Simulation summary

Crystal & Symmetry & System & Method & Remark & Result \\
\hline
clean AlN(112̄0) surface & - & reaction SiH2Cl2(g) → SiH2Cl* + Cl* (dissociative adsorption; SiH2Cl goes to the N atom and Cl to the Al atom) at two bonded surface atoms (bare Al and bare N), 1.07 nm² supercell & r2SCAN+rVV10 & this method missed its lab check on barriers; no saddle was found; the barrier from the intact adsorbed state is unknown & energy barrier from the path's initial state 0.00 eV \\
CC(O)CCO adsorbed on Ir(100) & - & - & optB88-vdW//rev-vdW-DF2 & the same calculation in rev-vdW-DF2 missed its lab check & formation energy referenced to gas-phase CH₄, H₂O and H₂ 5.70 eV \\
a-InGaO (In:Ga = 1:1) & - & O atom (bonded to 2 In and 1 Ga; 2.99 Å from the defect) at an O vacancy (charge 0; the missing O was bonded to 3 Ga; nearest metals Ga at 1.4 Å, Ga at 1.9 Å, Ga at 2.3 Å, In at 3.4 Å and Ga at 3.7 Å) & r2SCAN & not checked against measurements; a learned potential made the glass; with the core hole its sign may differ & initial-state O 1s core-level binding energy shift relative to the O average in the defect-free film -0.41 eV; initial-state O 1s core-level binding energy shift relative to the same atom in the defect-free structure -0.20 eV \\
Mo(110) + 0.5 ML O (3-fold hollow, 2×1) & - & one impact of a neutral 15 eV Ar atom, normal-incidence trajectory aimed 0.1 Å off the highest atom (O), 0.10 Å from O at height 1.1 Å above the top and 1.65 Å from top-level Mo, slab at 0 K, at the moment the force on the projectile is greatest & r2SCAN & not checked against measurements; one trajectory, not a mean & potential energy with respect to the substrate at rest and the projectile at infinite separation 6.95 eV \\
amorphous In-Ga-Zn oxide (In:Ga:Zn = 10:1:1) & - & In atom (bonded to 5 O at 2.08 to 2.15 Å), defect-free, quenched sample 5 & HSE06 on r2SCAN geometries & such values missed their lab check, which had only other elements; a learned potential made the glass & C_Q (e²qQ/h) of ¹¹⁵In 166 MHz \\
*Hf(NH)I₂ + *H → *Hf(NH)I + *HI on the mixed Hf/N-terminated HfN(100) surface & - & - & harmonic transition-state theory on RPBE//rev-vdW-DF2 & a lower minimum lies just before the saddle; the saddle is mainly another motion than the bond's breaking; a reactant or product has no intact minimum & log10 of the forward rate constant in s⁻¹ at 200 °C, per site at unit coverages -18.1; log10 of the forward rate constant in s⁻¹ at 300 °C, per site at unit coverages -12.5; log10 of the forward rate constant in s⁻¹ at 400 °C, per site at unit coverages -8.5 \\
Ru(CO)₃ on Al/Ru-terminated RuAl(110) & - & - & rev-vdW-DF2 & - & longest C–O bond in the adsorbed species 1.25 Å; Ru–O bond distance in the adsorbate 2.16 Å \\
SiF₃CH₃ on Co/Si-terminated CoSi₂(110) & - & - & rev-vdW-DF2 & - & C–H bond distance in the adsorbate 1.10 Å; C–Si bond distance in the adsorbate 1.83 Å; longest Si–F bond in the adsorbed species 1.60 Å \\
the reaction N2O* → N2* + O* on Ru(0001) precovered with 2.0 CH2CHCHCH2 per nm² & - & 1.02 nm² cell & rev-vdW-DF2 & - & length of the breaking N-O bond in the transition state 1.70 Å; imaginary frequency of the transition state (magnitude, rigid slab) 438 cm^-1; Q_ads^TS (Bader, net) -1.31 e; zero-point energy correction to the forward activation energy -0.03 eV \\
heavily doped AlSb (F-43m) with 3.12% substitution of Al by Be ([Be] = 5.4×10²⁰ cm⁻³) & - & ordered neutral dopants, r2SCAN+rVV10 lattice parameters of the pristine host, spin-orbit coupling neglected & HSE06 on r2SCAN geometries & this method missed its lab check & calculated ΔEg on doping (host-like band edges) -0.036 eV \\
CH₂CCHC* on Al-terminated Ni₂Al₃(101̄1) & - & - & rev-vdW-DF2 & - & Bader charge on the adsorbate (net) -3.50 e; ΔΦ_ads at an area of 1.21 nm² per adsorbate 0.16 eV; harmonic ν_max of the adsorbate 2972 cm^-1 \\
charge-compensated Ho-doped tetragonal ZrO₂ (P42/nmc) with Ho on 12.5% of cation sites and vacancies on 3.12% of O sites & - & σ = 0, single SQS configuration, Zr₂₈Ho₄O₆₂ & PBEsol & not checked against measurements & smallest pseudocubic lattice constant 5.111 Å; bpc (apc ≤ bpc ≤ cpc) 5.113 Å; length of the longest pseudocubic cell edge 5.139 Å \\
hydroxylated α-quartz SiO₂(0001) (9.7 geminal silanols/nm²) & - & etch step (*O)SiF3 + CH3F(g) → *OCH3 + SiF4(g) (CH3F breaking the last Si-O back bond; once the site has reacted with 1 HF), 1.44 nm² surface cell & HSE06-D3(BJ)//r2SCAN+rVV10 & not checked against measurements & E_ads of the reactant (negative if bound) -0.35 eV; reaction energy E_rxn (separated reactants to separated products, best of the sites sampled) 0.17 eV \\
a-InGaZnO (In:Ga:Zn = 2:1:3) & - & O atom (bonded to 2 Ga and 1 Zn; 3.57 Å from the defect) at interstitial H (charge -1; as a hydroxyl; nearest metals Zn at 2.4 Å, Ga at 2.5 Å, Ga at 2.5 Å, Ga at 2.6 Å and Zn at 3.3 Å) & r2SCAN & such values missed their lab check; a learned potential made the glass; metals trap two of the electrons, and in HSE06 such forms are almost never as stable as charge +1; includes a lasting rearrangement of the glass & nuclear quadrupole coupling constant C_Q of ¹⁷O 4.40 MHz; quadrupolar asymmetry 0.58 \\
otherwise H-covered 3C-SiC(001)-2×1 & - & reaction H(g) + NH2* → NH* + H2(g) (abstraction by a radical) at a surface Si atom, a neighbouring Si bears H, 1.52 nm² cell & transition-state theory on HSE06-D3(BJ)//r2SCAN+rVV10 & r2SCAN+rVV10 missed its lab check on barriers; an electron probably moves on adsorption; the surface has already gained unpaired spins & log10 k (s⁻¹) for barrier crossing from the adsorbed state, 1100 °C 10.5; log10 k (s⁻¹) for barrier crossing from the adsorbed state, 1350 °C 11.1; log10 k (s⁻¹) for barrier crossing from the adsorbed state, 1600 °C 11.5 \\
the reaction Al(CH3)3Br* + ZrBr3* → Al(CH3)2Br* + Zr(CH3)Br3* on Al-terminated D023-ZrAl3(110) & - & - & RPBE//rev-vdW-DF2 & the saddle is only one stage's, and another may be higher; DFT didn't follow the whole path & E_act vs. separately adsorbed reactants 0.45 eV \\
Al(N(CH3)2)3 adsorbed on Al-terminated θ-CuAl2(001) precovered with 21.9 Cu per nm² & - & surface cell area 1.83 nm² & rev-vdW-DF2 & the surface itself rearranges; the layer has a lower arrangement that the search missed; the layer is metastable & Bader charge on the adsorbate (net) 0.12 e; work function shift upon adsorption -0.79 eV; harmonic ν_max of the adsorbate 3086 cm^-1 \\
a-InZnO (In:Zn = 1:1) & - & O atom (bonded to 3 In and 1 Zn; 3.59 Å from the defect) at an O vacancy (charge 0; the missing O was bonded to 3 In and 1 Zn; nearest metals Zn at 1.6 Å, In at 2.0 Å, In at 2.0 Å, In at 2.9 Å and In at 3.1 Å) & r2SCAN & such values missed their lab check; a learned potential made the glass & nuclear quadrupole coupling constant C_Q of ¹⁷O 3.64 MHz; quadrupolar asymmetry 0.60 \\
amorphous HfAl2O5 & - & one N2 molecule, at one cell's bottleneck, centred 1.89 Å from the nearest atom of the undisturbed glass, closest contact N to O 2.03 Å & rev-vdW-DF2 on r2SCAN+rVV10 geometries & not checked against measurements; a learned potential made the glass; for the intact gas, which may also react with the glass; the gas reacts beyond the saddle; the gas is partly an ion, which semilocal DFT favours; a lower path may be missing & energy barrier for permeation from the gas phase to the highest saddle point on the most favourable path through the glass 5.39 eV; bottleneck energy of the easiest diffusion path through the glass, relative to the most stable site 4.49 eV \\
third transition state in the aqueous cleavage of the Ge-O bond of Ge(OH)F2-OSiH3 (a cluster model of SiGe's oxide) by HCl & - & 3 further explicit waters, etchant at 1 mol/L, its parts already together, associative path; at this point: 2 H transfers & B3LYP-D4/C-PCM & - & length of the Ge–O bond to the leaving group 1.942 Å; magnitude of the imaginary vibrational frequency 517 cm^-1 \\
ZrCl4 adsorbed on β-Si3N4(0001) with 6.0 Cl and 6.0 NH per nm² & - & coverage 0.67 per nm², intact & r2SCAN+rVV10 & not checked against measurements & E_ads (negative for stable adsorption) -0.34 eV \\
HCOOH(ads) → COOH(ads) + H(ads) on MeCp-covered Rh(111) (1.9 MeCp/nm²) & - & surface cell area 1.57 nm² & optB88-vdW//rev-vdW-DF2 & the same calculation in rev-vdW-DF2 missed its lab check on clean surfaces' barriers; any barrier to entering the layer is left out & transition-state energy relative to the gas-phase reactant -0.28 eV \\
monoclinic HfO₂ & P2₁/c & carbon interstitial (Cᵢ), μi = μi(pure element) for every species & HSE06 & a lower state may be missing; not checked against measurements & defect formation energy at the valence band maximum (q = -2) 13.44 eV \\
rutile O₂Ti & - & rhodium dopant on a titanium site (Rh_Ti), spin moment 2 μB at q = +1, 1 μB at q = 0, metastable structure at q = +1 and 0 & HSE06 & depends on the cell's size; the host also self-traps holes; such barriers missed their lab check, and real ones can be far lower & classical barrier to hole trapping by the defect in charge state 0, from configuration-coordinate curves 0.01 eV; Marcus-theory energy barrier to hole capture, initial charge 0 0.00 eV \\
bare WC(0001), ending in W & - & ordered monolayer of the thiol C18H38S (R-SH → RS* + ½ H2, R = octadecyl), 3.9 molecules per square nanometre, with 2 in the computational cell & rev-vdW-DF2 & this kind of calculation missed its lab check & ML thickness (top atom of uncoated substrate to top atom of film, leaving out H) 17.3 Å \\
gas-phase reaction WBr₄F + HF → WBr₃F₂ + HBr & - & - & ωB97M-V//ωB97X-D3(BJ) & this method missed its lab check on activation energies; strong spin-orbit coupling is left out & doublet TS enthalpy relative to isolated reactants (T = 298 K) 4.8 kJ mol⁻¹ \\
NbSi₂ & P6₂22 & Ga in solid solution, element-rich limits at μi = μi(pure element) or where a vacancy formation energy reaches zero, other compounds neglected & r2SCAN & this method missed its lab check & activation energy for Si-vacancy-mediated diffusion at equilibrium under Nb-rich conditions, referenced to the most stable site 2.33 eV; Si-rich equilibrium activation enthalpy of diffusion via V_Si, with its most stable site as the zero of energy 3.13 eV \\
a-InGaZnO (In:Ga:Zn = 1:3:6) & - & O atom (bonded to 2 Ga and 1 Zn; 3.46 Å from the defect) at an O vacancy holding one H (charge -1; as H on metal; the missing O was bonded to 1 Ga and 3 Zn; nearest metals Zn at 1.9 Å, Zn at 2.0 Å, Ga at 2.1 Å, Zn at 2.7 Å and Ga at 2.8 Å) & LAK on r2SCAN geometries & such values missed their lab check; a learned potential made the glass; metals trap two of the electrons, and in HSE06 such forms are almost never as stable as charge +1 & nuclear quadrupole coupling constant C_Q of ¹⁷O 3.42 MHz \\
elementary step AlFI* + * → AlI* + F* on NiAl(100) with Al termination & - & - & harmonic transition-state theory on optB88-vdW//rev-vdW-DF2 & the same calculation in rev-vdW-DF2 missed its lab check on barriers & log10 kf(200 °C) in s⁻¹ 9.6; log10 kf(300 °C) in s⁻¹ 10.1; log10 kf(400 °C) in s⁻¹ 10.5; base-10 logarithm of the per-site reverse rate constant in s⁻¹ at 300 °C and unit coverages 6.3 \\
amorphous InGaZnO4 with 6.9 OH per nm² & - & reaction O-H* + SiH2I2 → O-SiH2I* + HI (first ligand exchange), 1.16 nm² cell & r2SCAN+rVV10 & one patch of a glass that a learned potential made & net change over the step in the simulation cell's out-of-plane dipole (positive outwards, initial surface to final surface, any gas-phase product removed) -0.18 e Å \\
a-GaZnO (Ga:Zn = 2:1) & - & O atom (bonded to 2 Ga and 1 Zn; 3.89 Å from the defect) at interstitial H (charge -1; as a hydroxyl; nearest metals Ga at 2.5 Å, Ga at 2.7 Å, Ga at 3.1 Å, Ga at 3.3 Å and Ga at 3.3 Å) & HSE06 on r2SCAN geometries & such values missed their lab check; a learned potential made the glass; metals trap two of the electrons; includes a lasting rearrangement of the glass & nuclear quadrupole coupling constant C_Q of ¹⁷O 5.29 MHz \\
HCOOH adsorbed on bare Si0.5Ge0.5(100), with buckled dimers (p(2×2)) & - & coverage 0.82 per nm², intact & r2SCAN+rVV10 & one random arrangement of the alloy & shortest O(adsorbate)-Si(surface) bond length 1.83 Å; maximum adsorption-induced O–H bond length change 0.081 Å; maximum adsorption-induced C–O bond length change -0.067 Å; maximum adsorption-induced C–H bond length change -0.007 Å \\